Calculated properties

[r2SCAN] scheelite-type CaMoO4 [I41/a], (112) surface, ending in O over O, from the bulk band edges: VBM depth below vacuum = 7.76 eV
[r2SCAN+rVV10] Ti3TeSe3 [C2/m], random alloy: ΔEf = -1.23 eV per atom
[r2SCAN with HSE06 band edges] BeCdP4Si2 [I-4], Si-site vacancy, 2b position, fractional coordinates 0, 0, 0.5, optimal growth conditions for forming the defect: defect formation energy of the +2 charge state for EF at the valence band edge = 1.07 eV, defect formation energy of the +1 charge state for EF at the valence band edge = 1.76 eV, defect formation energy of the 0 charge state for EF at the valence band edge = 1.81 eV, defect formation energy of the -1 charge state for EF at the valence band edge = 3.82 eV, defect formation energy of the -3 charge state for EF at the valence band edge = 7.83 eV, defect formation energy of the -4 charge state for EF at the valence band edge = 9.91 eV
[r2SCAN] BaY0.5La1.5PdO5 [P4/mbm], random alloy: mean nearest-neighbor Y–O bond distance = 2.45 Å, mean nearest-neighbor La–O bond distance = 2.54 Å
[r2SCAN+rVV10] NaCl-type SbTh: N(EF) with SOC = 0.70 per eV per atom
[r2SCAN] GeNiZr [Pnma], (101) facet, Ge termination above Zr: isotropic surface stress f (tensile positive) = -1.1 N/m
[HSE06] PbSnTe2 [P4/mmm], (001) facet, SnTe termination above PbTe, from the bulk band edges: EA = 3.91 eV
[r2SCAN] NiPr [Cmcm], (010) facet, Pr termination above Ni: Δz of surface Pr (positive away from the slab center) = 0.04 Å
[r2SCAN+U+rVV10] AgCl8Mn3 [C2/m]: exfoliation energy per unit area = 13.1 meV/Å^2, exfoliation energy per atom = 52 meV atom⁻¹, monolayer DOS at EF = 0.31 per eV per atom, work function W of the 2D sheet = 7.27 eV, net magnetisation M of the isolated layer = 5.89 μB per formula unit
[HSE06] iridarsenite (As2Ir) [P21/c], (010) facet, As termination above Ir, from the bulk band edges: EA = 4.48 eV
[r2SCAN] ZrCu4Ag [F-43m], dilute Ru solute (remark: it replaces Ag; with a chemical potential of -0.14 eV for the replaced atom): solution energy relative to the elemental solute = -0.50 eV
[r2SCAN with HSE06 band edges] NaO4PZn [P21/c], Na-site vacancy, at the chemical potential limit most favorable to the defect (remark: further charges may be stable): energy of defect formation with the Fermi level at the gap centre = 0.25 eV